Calculated properties

| Crystal | Case | Method | Remark | Result |
|---|---|---|---|---|
| amorphous ternary oxide containing indium and zinc in a mole ratio of 1 to 2 | O atom (bonded to 1 In and 3 Zn; 3.91 Å from the defect) at interstitial H (charge +1; as a hydroxyl; nearest metals Zn at 2.3 Å, Zn at 2.5 Å, Zn at 2.5 Å, In at 2.6 Å and Zn at 2.7 Å) | LAK on r2SCAN geometries | such values missed their lab check; a learned potential made the glass | ¹⁷O QCC (C_Q) 1.50 MHz |
| aqueous conversion of [Co(C7H4O3)(H2O)4] (octahedral, quartet, ligand bound by 1 carboxyl O and 1 phenolic O) to [Co(C7H4O3)(H2O)5] (octahedral, quartet, ligand bound by 1 carboxyl O) | balanced by liquid water; ligand, in any protonation state: salicylate | ωB97M-V/SMD//B3LYP-D4 with no outer waters | not checked against measurements | Gibbs energy change under standard-state conditions at 25 °C 33.7 kJ mol⁻¹ |
| NF3 adsorbed on fluorinated bixbyite Y2O3(111), with 3.1 bridging F per nm² | coverage 0.52 per nm², reacted: split into NO (with O from the surface, on O and Y) and 3 × F (on Y), 3 F-N bonds opened | rev-vdW-DF2//r2SCAN+rVV10 | not checked against measurements; other products may be lower | reaction energy for chemisorption from the gas, with reaction at the surface (negative = exothermic) -6.45 eV |
| Si-terminated TaSi$_{2}$(10$\bar{1}$2) surface with one Si atom at 1.9 Å depth replaced by Sc | - | r2SCAN+rVV10 on rescaled rev-vdW-DF2 geometries | the same calculation in rev-vdW-DF2 missed its lab check on pure metals | substitution energy E$_{sub}$ (Sc on the Si site, elemental solid reference states) 1.76 eV; impurity segregation energy, E(this site) − E(same site type 4.2 Å deep) 0.36 eV |
| a regular Hf-O bond near the interface of HfO2 on In-terminated InAs(001) | 3.2 Å into the amorphous HfO2 from interface 1, the upper cation-terminated (001) face of InAs against HfO2, total charge 0, reaction: among the atoms of Hf-O + H2, a step that breaks In-O, In-O, O-Hf, O-Hf, Hf-O and H-H and forms In-O, In-H, O-Hf, O-H, O-Hf, Hf-O and Hf-O | r2SCAN+rVV10 | one path at one site in one model; a more direct path may be much lower; not checked against measurements | apparent activation energy relative to the separated neutral site and gas-phase H$_{2}$ 1.04 eV |
| NH$_{2}$NH* on I-precovered Mo(321), 5.4 I nm⁻² | slab cell with a surface area of 1.11 nm² | rev-vdW-DF2 | the layer rearranges into a higher form than its reference, and a lower one may exist | total net Bader charge summed over the adsorbate atoms -0.46 e; change in work function due to adsorption -0.15 eV; highest adsorbate normal-mode frequency (harmonic approximation) 3300 cm^-1 |
| InMe3 adsorbed on AlN(10-10), with one OH on each top Al and one H on each top N | coverage 1.08 per nm², intact | rev-vdW-DF2//r2SCAN+rVV10 | not checked against measurements; the surface is metastable, as it has a lower form | electronic adsorption energy ΔE$_{ads}$, exothermic negative -0.78 eV |
| GaP | Sn$_{P}$, charge +1, spin 1, about C3v symmetry, nucleus: Ga with 3 P at 2.32 to 2.34 Å and 1 Sn at 2.64 Å, 2.64 Å from the atom with the most spin, mean of 3 alike | DD-PBE0 on HSE06 geometries | the ground state is unsure | atomic spin population (Voronoi partitioning) 0.136 electrons |